First-principles data

With r²SCAN-D4//ωB97X-D3(BJ), we obtain for the dissociative attachment process e + PHBr$_{2}$ → H⁻ + PBr$_{2}$ in the gas phase (remark: not checked against measurements) a thermochemical threshold energy at 0 K of 2.20 eV. Calculations on the gas-phase dissociative electron attachment e⁻ + ZnMe(OMe) → ZnMe⁻ + OCH3 with PBE0-D3(BJ)//ωB97X-D3(BJ) (remark: not checked against measurements) yield a thermochemical threshold energy at 0 K of 2.75 eV. Calculations on rutile TiO$_{2}$ with 2 Ti replaced by Ga and 1 oxygen vacancy in a supercell of 8 formula units (lowest arrangement found, (001) film at +2% biaxial strain, space group P1, the ideal rutile cell's axes a ≤ b) with DFT (LDA) (remark: not checked against measurements; the cell is polar, so this may be a frozen ferroelectric's response; undoped rutile TiO2 comes out much too soft; includes local shifts around the defects) yield an ionic polarization from formal charges of 11.0 μC/cm². Calculations on an O atom (in Cl2HMoO2; bonded to Mo; accepting an H bond from O) of reacted MoO2Cl2 (split into Cl2MoO (on Ge and H) and O (on Ge and Si)) on Si$_{0.5}$Ge$_{0.5}$(100) slab with one Si-bound OH and one Ge-bound H per dimer, alternating between the two sides of the row (coverage 0.82 per nm²) with r²SCAN ΔSCF on r²SCAN+rVV10 geometries (remark: its lab check passed, but had no case like this; one random arrangement of the alloy; other products may be lower; less sure, as electrons probably drifted into a level that the hole pulls down) yield a core-level O 1s binding energy (from the vacuum level of the adsorbate-free surface, calibrated to one measured line) of 535.61 eV. With scalar-relativistic PBE0, we obtain for the selenium–tellurium neutral-atom pair in isolation (lowest electronic state found, relative to the separate atoms) (remark: not checked against measurements) an interaction energy (1.3 Å apart) of 59.10 eV, an interaction energy (1.4 Å apart) of 38.69 eV, an interaction energy (1.5 Å apart) of 24.55 eV, an interaction energy (1.6 Å apart) of 14.77 eV, an interaction energy (1.8 Å apart) of 3.538 eV and an interaction energy (2 Å apart) of -1.338 eV. Calculations on an O atom (bonded to 1 In, 2 Ga and 1 Zn; 2.89 Å from the defect) at an O vacancy (charge +2; the missing O was bonded to 1 In, 1 Ga and 1 Zn; nearest metals In at 1.9 Å, Zn at 2.0 Å, Ga at 2.5 Å, Ga at 3.1 Å and Ga at 3.3 Å) in amorphous InGaZnO4 (cooled at 270 K/ps) with HSE06 on r²SCAN geometries (remark: such values missed their lab check; a learned potential made the glass) yield a quadrupole coupling C_Q of ¹⁷O of 1.54 MHz. With DFT-r2SCAN, we obtain for an In atom (bonded to 4 O; to 5 O without the defect; 2.33 Å from the defect) at an O vacancy (charge 0; the missing O was bonded to 3 In; nearest metals In at 1.7 Å, In at 2.1 Å, In at 2.3 Å, In at 3.3 Å and In at 4.0 Å) in glassy In$_{2}$O$_{3}$ (remark: not checked against measurements; a learned potential made the glass; the structure isn't a minimum in HSE06; it may ionize in a larger cell; with the core hole its sign may differ) an initial-state In 1s binding-energy shift (relative to its element's mean in the defect-free film) of 0.28 eV and an initial-state In 1s binding-energy shift (relative to the same atom without the defect) of 0.54 eV. Calculations on the band of the N-C stretch of CH3 bonded to N (the 3rd highest in wavenumber of 3 such; 2 modes per cell) at the reacting site after the step N-H* + Hf(NEtMe)4 → N-Hf(NEtMe)3* + HNEtMe on β-Si$_{3}$N$_{4}$(0001) (NH$_{2}$: 6.0 nm⁻², NH: 6.0 nm⁻²) (1.5 nm² cell) with DFT-PBEsol (remark: not checked against measurements; the product may have lower forms) yield an infrared intensity (per cell, field normal to the surface) of 6.2 km/mol. Calculations on a Ta atom (in C10H29N4Ta; bonded to 4 N, and to O of the surface) of reacted Ta(NtBu)(NMe2)3 (turned into C10H29N4Ta (with H2 from the slab, on O)) on α-cristobalite SiO2(101) with 4.9 single silanols per nm² (coverage 0.61 per nm²) with PBEsol ΔSCF on r²SCAN+rVV10 geometries (remark: not checked against measurements; other products may be lower; less sure for a transition metal in a compound) yield a core-level Ta 4f7/2 binding-energy shift (relative to Ta bonded to 4 N in gaseous Ta(NtBu)(NMe2)3) of 1.43 eV. With DFT-r2SCAN, we obtain for a Zn atom (bonded to 4 O; 3.76 Å from the defect) at an O vacancy holding one H (charge +1; as H on metal; the missing O was bonded to 3 In and 1 Zn; nearest metals In at 1.9 Å, Zn at 2.0 Å, In at 2.5 Å, In at 3.1 Å and Zn at 3.5 Å) in amorphous mixed oxide of indium, gallium and zinc in the atomic proportions 4:2:3 (remark: not checked against measurements; a learned potential made the glass; without the cell's charged background, about 0.2 eV higher per unit of positive charge; with the core hole its sign may differ) an initial-state Zn 1s binding-energy shift (relative to its element's mean in the defect-free film) of -0.42 eV and an initial-state Zn 1s binding-energy shift (relative to the same atom without the defect) of -0.36 eV. Calculations on a Ga atom (bonded to 5 O; 3.39 Å from the defect) at an O vacancy holding one H (charge +1; as H on metal; the missing O was bonded to 3 Ga; nearest metals Ga at 1.9 Å, Ga at 2.2 Å, Ga at 2.3 Å, Ga at 3.3 Å and Ga at 3.7 Å) in glassy Ga$_{2}$O$_{3}$ with HSE06 on r²SCAN geometries (remark: such values missed their lab check; a learned potential made the glass) yield a quadrupole coupling C_Q of ⁷¹Ga of -23.4 MHz. Calculations on an O vacancy close to the o-Hf$_{0.5}$Zr$_{0.5}$O$_{2}$(100)/a-SiO$_{2}$ heterointerface (0.3 Å into the orthorhombic Hf0.5Zr0.5O2 from interface 1, total charge +2, reaction: H in the O vacancy + H on a nearby anion → the vacancy + H2) with DFT-HSE06 (remark: one path at one site in one model; an end point may not be fully relaxed; more than one step, with one saddle converged; the path dips below its end; not checked against measurements) yield a reverse barrier of 0.59 eV. Calculations on an In atom (neighbours O at 2.16, 2.20, 2.21 and 2.21 Å; nearest metal Zn at 3.07 Å; 1.97 Å from the defect) with the most spin in its sphere at an O vacancy (charge +1; the missing O was bonded to 3 In and 1 Zn; nearest metals In at 2.0 Å, Zn at 2.1 Å, In at 2.2 Å, In at 2.6 Å and Zn at 3.6 Å) in amorphous mixed oxide of indium, gallium and zinc in the atomic proportions 2:1:2 with DFT-r2SCAN (remark: a learned potential made the glass; this form is never the stable one in HSE06) yield a net s spin on the atom (in its PAW sphere) of 0.115 electrons, a net p spin on the atom (in its PAW sphere) of 0.088 electrons and a net d spin on the atom (in its PAW sphere) of 0.002 electrons. Calculations on a free-standing [010] NW (diameter 0.57 nm) of orthorhombic TiSi$_{2}$ (titanium disilicide) [No. 70] (with a the shortest axis and c the longest, 15 atoms per repeat, as Ti5Si10, 300 K, current along the wire) with RPBE on rescaled r²SCAN geometries (remark: not checked against measurements; partly reconstructed from the ideal cut; gapped, so only thermal carriers conduct and the value is very unsure) yield a ballistic conductance of 0.0216 G₀, a ballistic conductance per cross-sectional area of 0.0065 ×10¹⁵ S/m², a ratio to the bulk's ballistic conductance per area of 0.0110 and a ratio to the bulk's conductivity (at the same constant relaxation time) of 0.0026. Calculations on the Si–O bond-breaking step in the wet etching of SiO$_{2}$ (modeled by the Si(OSiH$_{3}$)F$_{2}$-OSiH$_{3}$ cluster) by aqueous HF with HCl (3 further explicit waters, etchant at 1 mol/L, its parts already together, associative path) with PBE0-D3(BJ)/SMD//B3LYP-D4 (remark: this method missed its lab check) yield a Gibbs energy of the reactant complex relative to the separated reactants (25 °C) of 26.6 kJ/mol, a Gibbs energy of the first transition state relative to the separated reactants (Si-F forms and H transfer, 25 °C) of 54.7 kJ/mol, a Gibbs energy of the first intermediate relative to the separated reactants (adduct, 25 °C) of 46.1 kJ/mol, a Gibbs energy of the second transition state relative to the separated reactants (H transfer, 25 °C) of 46.8 kJ/mol, a Gibbs energy of the second intermediate relative to the separated reactants (adduct, 25 °C) of 45.0 kJ/mol and a Gibbs energy of the third transition state relative to the separated reactants (Si-O breaks, 25 °C) of 53.4 kJ/mol. With B3LYP-D4/C-PCM, we obtain for the second intermediate in the aqueous cleavage of the Si-Si bond of SiF2-Si on an edge of a ten-atom cage cut from silicon and capped with H, as on a (100) face (a cluster model of silicon) by OH⁻ (3 further explicit waters, etchant at 1 mol/L, associative path; at this point: with the bond broken and a new group on the center) a Si-Si distance (bond to the leaving group) of 3.907 Å, a Si-O distance (new bond) of 1.619 Å and an angle between the new bond and the bond to the leaving group of 81 degrees. Calculations on an O atom (bonded to 1 In and 2 Ga at 1.84 to 2.07 Å) in amorphous indium-gallium oxide (1:2 In:Ga) (defect-free, quenched sample 1) with LAK on r²SCAN geometries (remark: such values missed their lab check; a learned potential made the glass) yield a quadrupole coupling C_Q of ¹⁷O of 5.27 MHz. With PBEsol ΔSCF on r²SCAN+rVV10 geometries, we obtain for an Al atom (bonded to 2 C, and to 2 Ni of the surface) of intact adsorbed AlHMe2 on clean NiAl(110) (coverage 1.08 per nm²) (remark: its lab check passed, but had no case like this; partly dissociated, with a bond stretched by over 18%; its calibration, in a metal, may not carry over) a core-level Al 2p3/2 binding energy (from the Fermi level, calibrated to one measured line) of 72.28 eV. Calculations on the initial uptake of trimethylaluminium after the inhibitor (dimethylamino)trimethylsilane (100 Pa; a full layer wherever it stays) on bare W(110) versus amorphous SiO2 with 4.1 OH per nm² (precursor at 10 Pa) with transition-state theory on r²SCAN+rVV10 (no better than guessing on published processes) (remark: this method missed its lab check on sticking probabilities; first steps on ideal surfaces, not a film's selectivity; one patch of a glass that a learned potential made; the limits are for a further step that takes 1 s or no time; the slab has a lower form; this approach missed its lab check on selectivity; uptake on SiO2 is rough; uptake on W(110) is rough) yield a lower limit of log10 of the uptake rate on W(110) over that on SiO2 (250 °C) of 9.2 and a upper limit of log10 of the uptake rate on W(110) over that on SiO2 (250 °C) of 12.2. With DFT (LDA), we obtain for wurtzite GaN doped with 8.33% Y on the cation sites ((0001) film at -3% biaxial strain, one quasi-random Ga44Y4N48 cell) (remark: not checked against measurements) an electromechanical coupling kt² of 1.0 %. With transition-state theory on r²SCAN+rVV10, we obtain for the reaction Mo(PhEt)2 → Mo(PhEt)* + PhEt* (Mo(PhEt)2 = bis(ethylbenzene)molybdenum) at a full inhibitor layer of butanal (bound by butanal → C4H7O* + ½ H2; 5.9 per nm²) on pristine Mo(110) (1.54 nm² cell, gas at 10 Pa) (remark: not checked against measurements; a surface atom is drawn up, over an unknown barrier; from a constrained structure, not a true saddle; with estimated vibrations) a log10 of the prefactor of the reaction from the adsorbed state in s⁻¹ (250 °C) of 13.7 and a log10 of the rate constant of the reaction from the adsorbed state in s⁻¹ (250 °C) of -67.6. Calculations on zincblende Al$_{0.67}$Sc$_{0.33}$N with 8.33% In cation substitution (stress-free, one quasi-random Al28Sc16In4N48 cell) with DFT-r2SCAN (remark: not checked against measurements) yield a lattice constant a of 4.587 Å. With DFT-PBEsol, we obtain for the band of the Si-Si stretch of SiH3 bonded to Si (mixed with the motion of the slab's own bonds; one mode per cell) at the reacting site after the step SiH4(g) → SiH3* + H* (at an adatom and the nearest rest atom (bare Si and bare Si)) on clean Si(111)-2×2 with adatoms (1.5 nm² cell) (remark: not checked against measurements; the product may have lower forms) an infrared intensity (per cell, field normal to the surface) of 0.1 km/mol. Calculations on an In atom (with a share of the trapped electrons; neighbours O at 2.04, 2.17, 2.28 and 2.33 Å; nearest metal In at 2.77 Å; 4.16 Å from the defect) at interstitial H (charge -1; as a hydroxyl; nearest metals Ga at 2.5 Å, Zn at 2.7 Å, In at 2.8 Å, Ga at 3.4 Å and Zn at 3.6 Å) in amorphous mixed oxide of indium, gallium and zinc in the atomic proportions 1:1:4 with DFT-r2SCAN (remark: such values missed their lab check, which had only other elements; a learned potential made the glass; metals trap two of the electrons, and in HSE06 such forms are almost never as stable as charge +1; includes a lasting rearrangement of the glass) yield a quadrupole coupling C_Q of ¹¹⁵In of -308 MHz and a field-gradient asymmetry η of 0.19.